We ran MGGAC on the TlSe-type KInS2 (101) surface in I4/mcm (12.6 Å thick film) and found that its electron affinity is 1.89 eV. We ran HSE on the orthorhombic In2STe2 (100) surface in Imm2 (8.7 Å thick film) and found that its surface energy is 0.28 J/m2. When Sb substituting for Se in HfSn2Se6 in R-3 (1 in 24) is calculated with HSE06+D3(BJ) (remark: doubtful: it includes the strain energy of another functional's geometry), the substitution energy is 2.25 eV. We ran HSE12s on the monoclinic intermetallic PdAu2Sn4 (010) surface in C2/m (10.4 Å thick film) (remark: doubtful: it includes the strain energy of another functional's geometry) and found that its surface energy is 0.82 J/m2. When strontium substituting for vanadium (Sr_V) in zircon-type lanthanum vanadate (1 in every 6 substituted) is calculated with DD-PBE0, the calculated gap between filled and empty levels is 1.854 eV, the net spin moment of the cell is 3 μB and the largest spin moment on one atom is 0.926 μB. We ran MS0 on a neutral Pb interstitial in PtPbAsO6 in P312 (27-atom cell, from the pure elements) (remark: doubtful: it includes the strain energy of another functional's geometry) and found that its formation energy is 1.23 eV. We ran HSE on silicon substituting for aluminum (Si_Al) (site 2 of 3) in rhombohedral Ga5Al3As8 (gallium aluminum arsenide) in R3m (1 in every 9 substituted) (remark: doubtful: it includes the strain energy of another functional's geometry) and found that its substitution energy is 2.27 eV. We ran r²SCAN on monoclinic Ta2VO6 (tantalum vanadium oxide) in C2/m and found that its magnetic moment is 0.33 μB/atom. We ran r²SCAN on Cd substituting for In in HgIn2PbCl4 in C2/m (1 in 6) and found that its lattice constant a is 12.53 Å, its lattice constant b is 4.454 Å, its lattice constant c is 9.019 Å and its change in volume per atom is -4.036 %. We ran PBEsol+D3(BJ) on tetragonal LiCdHgGaTe4 in I-4 and found that its formation energy is -0.33 eV/atom. When a neutral cadmium vacancy (V_Cd) in orthorhombic Pb2CdTe3 (lead cadmium telluride) in Immm (simulation box of 30 atoms) is calculated with r²SCAN, the mean outward shift of the defect site's first shell of neighbours is 0.153 Å and the largest shift of a host atom is 0.359 Å. When a neutral N vacancy (next to 3 Nb and 3 Ti) in Ti2Nb3CN4 in P-6m2 (40-atom cell) is calculated with GGA-PBEsol, the density of states within about 0.4 eV of the Fermi level is 0.465 states/eV per atom. When the rhombohedral intermetallic SrAg2Zn (11-20) surface in R-3m (9.1 Å thick film) is calculated with PET-OMat-S (machine-learned potential), the surface energy is 0.63 J/m2. We ran GGA-PBEsol on orthorhombic intermetallic Mg3Gd2Ni2 in Cmmm and found that its lattice constant a is 3.870 Å, its lattice constant b is 20.93 Å, its lattice constant c is 3.664 Å, its density is 5.647 g/cm³, its mean distance to the nearest neighbour is 2.743 Å and its shortest distance between two atoms is 2.475 Å. We ran HSE12s on the (100) surface of Ga2Sn2Bi in P4/mbm (8.6 Å film) and found that its work function is 4.26 eV. When tantalum substituting for molybdenum (Ta_Mo) (site 2 of 2) in rhombohedral TiMoC (titanium molybdenum carbide) in R3m (1 in every 8 substituted) is calculated with r²SCAN, the density of states within about 0.4 eV of the Fermi level is 0.720 states/eV per atom. We ran PET-OMat-S (machine-learned potential) on Cl substituting for Se in NpOSe in P4/nmm (1 in 8) and found that its substitution energy is -1.25 eV. When TiNbWAl in F-43m is calculated with DFT-LDA, the calculated band gap is 0.00 eV. We ran r²SCAN on a neutral gallium vacancy (V_Ga) (site 2 of 3) in monoclinic Ga3Al2As4Sb in Cm (simulation box of 30 atoms) and found that its mean outward shift of the defect site's first shell of neighbours is -0.131 Å and its largest shift of a host atom is 0.186 Å. When the (001) surface of monoclinic barium titanate (BaTiO3) in C2/c (5.9 Å thick film) is calculated with HISS (remark: doubtful: it includes the strain energy of another functional's geometry), the surface energy is 0.57 J/m2. When monoclinic intermetallic Mn4PdPtNi6 in C2/m is calculated with r²SCAN, the volume is 12.5 Å³/atom. We ran r²SCAN on orthorhombic Sc2ZrNiCu2Ga3 in Amm2 and found that its density of states within about 0.4 eV of the Fermi level is 0.469 states/eV per atom. We ran HSE on monoclinic AlB2P2As in C2 and found that its shortest distance between two atoms is 1.992 Å. We ran HSE on the (100) surface of orthorhombic BaMnN3 (barium manganese nitride) in Cmcm (8.3 Å thick film) and found that its density of states within about 0.2 eV of the Fermi level is 0.282 states/eV per atom.